At the r2SCAN + SOC level, tetragonal Tl2TeBr2Cl4 [I4/m, tetragonal] shows a spin-orbit-induced spin splitting in the valence band of 0.00 meV, a linear-in-k valence-band spin-splitting parameter of 0.00 eV Å, a CB spin splitting of 0.00 meV and a coefficient α of the linear-in-k spin splitting in the conduction band of 0.00 eV Å.

At the r2SCAN + SOC level, monoclinic C10H6ClNO [P2_1/c, monoclinic] shows a spin-orbit-induced spin splitting in the valence band of 0.00 meV, a linear-in-k valence-band spin-splitting parameter of 0.00 eV Å, a CB spin splitting of 0.00 meV and a coefficient α of the linear-in-k spin splitting in the conduction band of 0.00 eV Å.

According to r2SCAN + SOC, rhombohedral Bi2MgHfO6 [R3, rhombohedral] has a spin-orbit-induced spin splitting in the valence band of 19 meV, a CB spin splitting of 230 meV and a coefficient α of the linear-in-k spin splitting in the conduction band of 0.98 eV Å.

According to r2SCAN + SOC, Cs4GaCl5 [I4] has a spin-orbit-induced spin splitting in the valence band of 0.00 meV and a CB spin splitting of 10 meV.

At the r2SCAN + SOC level, monoclinic InNbO4 [C2/m, monoclinic] shows a spin-orbit-induced spin splitting in the valence band of 0.00 meV, a linear-in-k valence-band spin-splitting parameter of 0.00 eV Å, a CB spin splitting of 0.00 meV and a coefficient α of the linear-in-k spin splitting in the conduction band of 0.00 eV Å.

According to r2SCAN + SOC, AgCO2N6 [P2/c] has a spin-orbit-induced spin splitting in the valence band of 0.00 meV, a linear-in-k valence-band spin-splitting parameter of 0.00 eV Å, a CB spin splitting of 0.00 meV and a coefficient α of the linear-in-k spin splitting in the conduction band of 0.00 eV Å.

According to r2SCAN + SOC, orthorhombic Tl2Au4S3 [Pmmn, orthorhombic] has a spin-orbit-induced spin splitting in the valence band of 0.00 meV, a linear-in-k valence-band spin-splitting parameter of 0.00 eV Å, a CB spin splitting of 0.00 meV and a coefficient α of the linear-in-k spin splitting in the conduction band of 0.00 eV Å.

According to r2SCAN + SOC, Cs2SrBrCl3 [Immm] has a spin-orbit-induced spin splitting in the valence band of 0.00 meV, a linear-in-k valence-band spin-splitting parameter of 0.00 eV Å, a CB spin splitting of 0.00 meV and a coefficient α of the linear-in-k spin splitting in the conduction band of 0.00 eV Å.

According to r2SCAN + SOC, monoclinic C8H8CdN4S2 [C2/c, monoclinic] has a spin-orbit-induced spin splitting in the valence band of 0.00 meV, a linear-in-k valence-band spin-splitting parameter of 0.00 eV Å, a CB spin splitting of 0.00 meV and a coefficient α of the linear-in-k spin splitting in the conduction band of 0.00 eV Å.

At the r2SCAN + SOC level, rhombohedral CaGe3Br8 [R-3m, rhombohedral] shows a spin-orbit-induced spin splitting in the valence band of 0.00 meV, a linear-in-k valence-band spin-splitting parameter of 0.00 eV Å, a CB spin splitting of 0.00 meV and a coefficient α of the linear-in-k spin splitting in the conduction band of 0.00 eV Å.

According to r2SCAN + SOC, triclinic C9H13Ga [P-1, triclinic] has a spin-orbit-induced spin splitting in the valence band of 0.00 meV, a linear-in-k valence-band spin-splitting parameter of 0.00 eV Å, a CB spin splitting of 0.00 meV and a coefficient α of the linear-in-k spin splitting in the conduction band of 0.00 eV Å.

According to r2SCAN + SOC, tetragonal K2CaH4 [I4/mmm, tetragonal] has a spin-orbit-induced spin splitting in the valence band of 0.00 meV, a linear-in-k valence-band spin-splitting parameter of 0.00 eV Å, a CB spin splitting of 0.00 meV and a coefficient α of the linear-in-k spin splitting in the conduction band of 0.00 eV Å.

At the r2SCAN + SOC level, monoclinic TlAuI3 [C2/m, monoclinic] shows a spin-orbit-induced spin splitting in the valence band of 0.00 meV, a linear-in-k valence-band spin-splitting parameter of 0.00 eV Å, a CB spin splitting of 0.00 meV and a coefficient α of the linear-in-k spin splitting in the conduction band of 0.00 eV Å.

At the r2SCAN + SOC level, tetragonal SrAu2F8 [I422, tetragonal] shows a spin-orbit-induced spin splitting in the valence band of 2 meV and a CB spin splitting of 0.00 meV.

According to r2SCAN + SOC, In2GeSe4 [C2/m] has a spin-orbit-induced spin splitting in the valence band of 0.00 meV, a linear-in-k valence-band spin-splitting parameter of 0.00 eV Å, a CB spin splitting of 0.00 meV and a coefficient α of the linear-in-k spin splitting in the conduction band of 0.00 eV Å.

According to r2SCAN + SOC, orthorhombic CuNiSbSe3 [P2_12_12_1, orthorhombic] has a spin-orbit-induced spin splitting in the valence band of 31 meV and a CB spin splitting of 7 meV.

At the r2SCAN + SOC level, BaCaAg2P2 [P-3m1] shows a spin-orbit-induced spin splitting in the valence band of 0.00 meV, a linear-in-k valence-band spin-splitting parameter of 0.00 eV Å, a CB spin splitting of 0.00 meV and a coefficient α of the linear-in-k spin splitting in the conduction band of 0.00 eV Å.

At the r2SCAN + SOC level, triclinic CdGaAlTeS3 [P1, triclinic] shows a spin-orbit-induced spin splitting in the valence band of 33 meV, a CB spin splitting of 0.00 meV and a coefficient α of the linear-in-k spin splitting in the conduction band of 0.18 eV Å.

According to r2SCAN + SOC, orthorhombic Na2CuAlAs2 [Ibam, orthorhombic] has a spin-orbit-induced spin splitting in the valence band of 0.00 meV, a linear-in-k valence-band spin-splitting parameter of 0.00 eV Å, a CB spin splitting of 0.00 meV and a coefficient α of the linear-in-k spin splitting in the conduction band of 0.00 eV Å.

According to r2SCAN + SOC, tetragonal Rb2AuNpO6 [I4/mmm, tetragonal] has a spin-orbit-induced spin splitting in the valence band of 0.00 meV, a linear-in-k valence-band spin-splitting parameter of 0.00 eV Å, a CB spin splitting of 0.00 meV and a coefficient α of the linear-in-k spin splitting in the conduction band of 0.00 eV Å.

At the r2SCAN + SOC level, monoclinic InTa3(PO4)6 [Pc, monoclinic] shows a spin-orbit-induced spin splitting in the valence band of 1 meV, a CB spin splitting of 21 meV and a coefficient α of the linear-in-k spin splitting in the conduction band of 0.18 eV Å.

At the r2SCAN + SOC level, orthorhombic SrRh2O4 [Pnma, orthorhombic] shows a spin-orbit-induced spin splitting in the valence band of 0.00 meV, a linear-in-k valence-band spin-splitting parameter of 0.00 eV Å, a CB spin splitting of 0.00 meV and a coefficient α of the linear-in-k spin splitting in the conduction band of 0.00 eV Å.

At the r2SCAN + SOC level, monoclinic BaGeAs2 [C2/c, monoclinic] shows a spin-orbit-induced spin splitting in the valence band of 0.00 meV, a linear-in-k valence-band spin-splitting parameter of 0.00 eV Å, a CB spin splitting of 0.00 meV and a coefficient α of the linear-in-k spin splitting in the conduction band of 0.00 eV Å.

According to r2SCAN + SOC, triclinic C16H17IN2O3 [P-1, triclinic] has a spin-orbit-induced spin splitting in the valence band of 0.00 meV, a linear-in-k valence-band spin-splitting parameter of 0.00 eV Å, a CB spin splitting of 0.00 meV and a coefficient α of the linear-in-k spin splitting in the conduction band of 0.00 eV Å.